Computed values

## orthorhombic Ca₄BiNTe (101) (space group Cmcm), outermost layer Ca₄BiNTe, subsurface Ca₄BiNTe
r2SCAN+rVV10 results
Δz of surface Bi (positive away from the slab center): 0.01 Å
Δz of surface N (positive away from the slab center): -0.09 Å
Δz of surface Te (positive away from the slab center): -0.10 Å

## triclinic AgBi₃O₂(PO₄)₂ (space group P1), point defect v(O), site 1a at 0.82 0.35 0.01
r2SCAN with HSE06 band edges results
remark: further charges may be stable
(0/2+) charge transition level above the VBM: 1.87 eV
(0/2+) charge transition level below the CBM: 1.85 eV

## trigonal Ba-Sr-Au compound BaSrAu (space group P3m1)
r2SCAN+rVV10 results
N(EF) including spin-orbit coupling: 1.10 per eV per atom

## tetragonal cadmium beryllium sulfide Cd₄BeS₅ (space group I4̄), point defect Li(Be)
r2SCAN with HSE06 band edges results
(1-/1+) charge transition level above the VBM: 0.36 eV
(1-/1+) charge transition level below the CBM: 2.24 eV

## tetragonal Nb-Pd-Zn compound NbPd₃Zn₂ (001) (space group P4/mmm), outermost layer Pd, subsurface Nb
r²SCAN results
vacuum work function: 4.23 eV

## ZnMnSiO4 (space group Cmcm), (110) surface, ending in half a plane of Mn over 3 O, from the bulk band edges
r2SCAN+U results
electron affinity χ: 2.18 eV

## tetragonal MgGa₂SiN₄ (space group I4̄2m), vanadium-for-magnesium substitution
HSE06 results
(1+/2+) charge transition level above the VBM: 1.07 eV
(1+/2+) charge transition level below the CBM: 3.12 eV
(0/1+) charge transition level above the VBM: 3.19 eV
donor ionization energy (0/1+): 1.00 eV

## cubic Cd₄Te₃Se (space group P4̄3m), point defect v(Cd)
r2SCAN+rVV10 with HSE06 band edges results
(0/2+) charge transition level above the VBM: 0.15 eV
(0/2+) charge transition level below the CBM: 1.29 eV
(2-/1-) charge transition level above the VBM: 0.69 eV
(2-/1-) charge transition level below the CBM: 0.76 eV